Computed values

1. BaPd2P2 in P4/mmm, No. 123, using the CaPd2P2 cell parameters: HSE06 hybrid DFT D(E) averaged from about 0.2 eV below to about 0.2 eV above E_F 0.250 states/eV per atom
2. SrTiPd2Al in I-4m2, on the lattice of SrScPd2Al: HSE06 hybrid DFT D(E) averaged from about 0.2 eV below to about 0.2 eV above E_F 0.939 states/eV per atom
3. Au3AsSe4 in P-43m: SCAN+rVV10 D(E) averaged from about 0.2 eV below to about 0.2 eV above E_F 0.503 states/eV per atom
4. SnGe2Se6 in C2/m, on the lattice of SnPt2Se6: DFT-LDA D(E) averaged from about 0.2 eV below to about 0.2 eV above E_F 0.419 states/eV per atom
5. BaLaZr2O5 in P4/mmm, No. 123, using the BaLaTi2O5 cell parameters: DFT (PBEsol) D(E) averaged from about 0.2 eV below to about 0.2 eV above E_F 0.205 states/eV per atom
6. AuAg4 in I4/m, No. 87, under an applied pressure of 5 GPa: HSE06 hybrid DFT D(E) averaged from about 0.2 eV below to about 0.2 eV above E_F 0.208 states/eV per atom
7. CaLaCu in Cmcm, No. 63: WC D(E) averaged from about 0.2 eV below to about 0.2 eV above E_F 1.104 states/eV per atom
8. Nb in Fddd, No. 70, +1.5% biaxial strain parallel to (010): MGGAC D(E) averaged from about 0.2 eV below to about 0.2 eV above E_F 1.051 states/eV per atom, average v_F 5.661 10⁵ m/s
9. PdGe in P2_13, No. 198: HSE06 hybrid DFT (remark: doubtful: the average over energy may be far from the value at the Fermi level itself, and can even change the other way) D(E) averaged from about 0.2 eV below to about 0.2 eV above E_F 0.225 states/eV per atom
10. Sc4PSe3 in Pm-3m, No. 221, +2% biaxial strain parallel to (111): TM (remark: doubtful) D(E) averaged from about 0.2 eV below to about 0.2 eV above E_F 0.480 states/eV per atom
11. In3P2 in P-3m1: DFT (PBEsol) (remark: doubtful) D(E) averaged from about 0.2 eV below to about 0.2 eV above E_F 0.326 states/eV per atom
12. Hf2MoPd in Fm-3m, No. 225: HSE06 hybrid DFT D(E) averaged from about 0.2 eV below to about 0.2 eV above E_F 0.321 states/eV per atom, average v_F 4.608 10⁵ m/s
13. C15 TaV2 in Fd-3m, +1.6% biaxial strain in the (111) plane: r2SCAN+D3(BJ)-ATM D(E) averaged from about 0.2 eV below to about 0.2 eV above E_F 1.410 states/eV per atom, strain-induced change in total energy 3.089 meV per atom, average in-plane stress (tensile positive) 2.919 GPa
14. W2IrRh in I4/mmm: SCAN D(E) averaged from about 0.2 eV below to about 0.2 eV above E_F 0.394 states/eV per atom, average v_F 7.933 10⁵ m/s
15. YNi2Si2 in I4/mmm, No. 139: r2SCAN+SOC D(E) averaged from about 0.2 eV below to about 0.2 eV above E_F 0.585 states/eV per atom
16. V3Nb5 in P4/mmm, No. 123, using the V3Mo5 cell parameters: r2SCAN+rVV10+SOC D(E) averaged from about 0.2 eV below to about 0.2 eV above E_F 1.405 states/eV per atom
17. Li2CdIn in F-43m: HSE12 D(E) averaged from about 0.2 eV below to about 0.2 eV above E_F 0.217 states/eV per atom, average v_F 13.01 10⁵ m/s
18. PdSb2 in Pnnm, No. 58, uniaxial strain ∥ [010]: +2.4%: WC D(E) averaged from about 0.2 eV below to about 0.2 eV above E_F 0.409 states/eV per atom, strain-induced change in total energy 5.662 meV per atom, applied uniaxial stress (σ > 0 for tension) 2.955 GPa
19. HfIn3N4 in Pm-3m, No. 221, +1.6% (110) biaxial strain, out-of-plane dimension fixed: SCAN+rVV10 D(E) averaged from about 0.2 eV below to about 0.2 eV above E_F 0.266 states/eV per atom, strain-induced change in total energy 6.094 meV per atom, average in-plane stress (tensile positive) 5.952 GPa
20. AgCu8 in I4/mmm, No. 139: HSE06 hybrid DFT (remark: doubtful: the k-mesh, or the interpolation on it, may be too coarse) D(E) averaged from about 0.2 eV below to about 0.2 eV above E_F 0.229 states/eV per atom
21. Ca4AuCu in I422, No. 97, -2% biaxial strain parallel to (001): HSE06 hybrid DFT D(E) averaged from about 0.2 eV below to about 0.2 eV above E_F 0.568 states/eV per atom, strain-induced change in total energy 4.916 meV per atom, average in-plane stress (tensile positive) -1.506 GPa
22. MoP2 in C2/m, +3% biaxial strain in the (001) plane, other dimensions held: AM05 D(E) averaged from about 0.2 eV below to about 0.2 eV above E_F 0.317 states/eV per atom
23. Ni2Al in Fd-3m, No. 227, using the Ni2In cell parameters: optB88-vdW D(E) averaged from about 0.2 eV below to about 0.2 eV above E_F 1.356 states/eV per atom, largest local spin magnetic moment μ_spin 0.000 μB
24. Hf3VCN3 in I4mm: DFT (PBEsol) (remark: not the ground state) D(E) averaged from about 0.2 eV below to about 0.2 eV above E_F 0.424 states/eV per atom, spin polarization near the Fermi level 31.19 %, G_VRH 176.8 GPa, E_Hill 432.5 GPa, elastic tensor component C11 569.9 GPa, elastic tensor component C12 101.3 GPa